1. rhodium aluminide (RhAl) (Pm-3m), Pd dissolved, chemical potentials bounded by the elemental phases or spontaneous vacancy formation, competing compounds not considered: r²SCAN (remark: this method missed its lab check; this route is in doubt) equilibrium E_a for Rh-vacancy-assisted diffusion from the ground-state site, Rh-rich 5.94 eV, activation energy for Rh-vacancy-mediated diffusion at equilibrium under Al-rich conditions, referenced to the most stable site 3.40 eV